TlFeF6 [#148] / the RPA on the spins' coupling (on r2SCAN+U's orbitals) (remark: too small to rank the orders) / RPA energy difference ΔE = E(AFM) − E(FM): -5 meV per magnetic atom